First-principles data

fcc Rh Σ9 (221)[1-10] symmetrical tilt grain boundary containing Mo, substitutional (Rh replaced), solute loading 2.31 atoms per nm² | r2SCAN + Landauer transport (remark: this method missed its lab check on pure metals' clean boundaries; may not be converged) | ΔRA relative to the clean boundary: 0.099 fΩ m² | AR: 0.503 fΩ m² | R̄: 53.1 % | ballistic Landauer conductance per unit area: 1.057 ×10¹⁵ S/m²
Si at the Σ11(332)[1-10] STGB in bcc W, substitutional (W replaced), solute loading 4.25 atoms per nm² | PBEsol + Landauer transport (remark: the same calculation in r2SCAN missed its lab check on pure metals' clean boundaries; may not be converged) | ΔRA relative to the clean boundary: -0.3 fΩ m² | AR: 1.24 fΩ m² | R̄: 53.4 % | ballistic Landauer conductance per unit area: 0.4300 ×10¹⁵ S/m²
Zn at the Σ13 (431) symmetric tilt boundary with a [-111] tilt axis in bcc molybdenum, substitutional (Mo replaced), solute loading 3.95 atoms per nm² | r2SCAN + Landauer transport (remark: this method missed its lab check on pure metals' clean boundaries; may not be converged) | ΔRA relative to the clean boundary: 0.154 fΩ m² | AR: 0.964 fΩ m² | R̄: 53.3 % | ballistic Landauer conductance per unit area: 0.5524 ×10¹⁵ S/m²
Mo at the Σ27 (115)[1-10] symmetric tilt grain boundary in fcc Cu, substituting for Cu, 3.01 solute atoms per nm² | LAK + Landauer transport (remark: the same calculation in r2SCAN missed its lab check on pure metals' clean boundaries; may depend on the cell's size; may not be converged) | ΔRA relative to the clean boundary: 0.389 fΩ m² | AR: 0.513 fΩ m² | R̄: 36.6 % | ballistic Landauer conductance per unit area: 0.7141 ×10¹⁵ S/m²